Simulation summary

| Formula | Space group | Case | Theory | Remark | Result |
|---|---|---|---|---|---|
| amorphous indium gallium zinc oxide with an atomic ratio of In:Ga:Zn = 5:1:6 | - | O atom (bonded to 1 In and 3 Zn; 3.09 Å from the defect) at an O vacancy (charge +2; the missing O was bonded to 1 In and 3 Zn; nearest metals Zn at 1.8 Å, Zn at 2.4 Å, Zn at 2.5 Å, Zn at 2.9 Å and In at 3.2 Å) | LAK on r2SCAN geometries | such values missed their lab check; a learned potential made the glass | ¹⁷O quadrupolar coupling constant C_Q -2.73 MHz |
| amorphous InGaZnO4 | - | reaction In-O + H2O → In-OH + H-O of one molecule with one In-O bond, at one 2.13 Å bond picked for a low transition state, with the attacked In bonded to 5 O, and the leaving O to 1 Ga and 2 In at angles of 94° and 120° to the bond | r2SCAN+rVV10 | a learned potential made the glass; other bonds change too; the attacked bond doesn't fully break | zero-point vibrational energy correction to the reaction energy (isolated molecule and bare glass as reactants) 0.13 eV |
| the reaction Zn(dmap)* → Zn* + dmap* on Ni(111) | - | dmap: 1-dimethylamino-2-propoxide | r2SCAN+rVV10//rev-vdW-DF2 | this method puts whole depositions too far uphill | reaction energy relative to isolated adsorbed species, without coadsorbate interactions -0.03 eV |
| a-InGaZnO (In:Ga:Zn = 2:3:1) with one O atom replaced by F | - | O site, first coordination shell in the undefected structure: 2 Ga (1.84, 1.85 Å) + 1 In (2.16 Å) | HISS | a learned potential made the glass; not checked against measurements; one site in one model | ΔE_rxn of O vacancy filling (½F2 reference, charge 0 → +1, EF = EC, negative when favored) -4.33 eV; ΔE_rxn of O vacancy filling (½F2 reference, charge +2 → +1, EF = EC, negative when favored) -5.35 eV |
| the reaction Mo(NH)F3* → Mo(HF)NF2* on Mo/N-terminated β-Mo2N(001) | - | - | RPBE//rev-vdW-DF2 | this method puts whole depositions too far uphill | reaction energy relative to isolated adsorbed species, without coadsorbate interactions 1.62 eV |
| W(110) (bare) against a-Si3N4 terminated by NH2 at 4.3 per nm² and NH at 4.3 per nm² | - | initial uptake of AlCl3 after the inhibitor aniline (100 Pa; a full layer wherever it stays), precursor partial pressure 10 Pa | transition-state theory on rev-vdW-DF2//r2SCAN+rVV10 (no better than guessing on published processes) | this method missed its lab check on sticking probabilities; first steps on ideal surfaces, not a film's selectivity; one patch of a glass that a learned potential made; the slab has a lower form; this approach missed its lab check on selectivity; uptake on Si3N4 may be too high; uptake on W(110) may be too high | log10 of the uptake rate ratio of W(110) to Si3N4 at 150 °C 0.0; log10 of the uptake rate ratio of W(110) to Si3N4 at 250 °C 0.0; log10 of the uptake rate ratio of W(110) to Si3N4 at 350 °C 0.0 |
| pair of neutral Ni and W atoms in vacuum | - | lowest electronic state found, relative to the separated-atom limit | scalar-relativistic MP2 | not checked against measurements; less sure, as one determinant describes the pair poorly | two-body interaction energy at 0.7 Å separation 714.6 eV; two-body interaction energy at 0.9 Å separation 227.0 eV |
| Co | #225 | freestanding 1.21-nm-thick (100)-oriented thin film, 7 atomic layers thick, [011] transport at 300 K, states projected onto atom-centered spheres | GGA-PBEsol | - | relative contribution of atomic layer 1 from the top to the ballistic conductance 15.5 %; relative contribution of atomic layer 2 from the top to the ballistic conductance 13.5 %; relative contribution of atomic layer 3 from the top to the ballistic conductance 14.4 %; relative contribution of atomic layer 4 from the top to the ballistic conductance 13.1 % |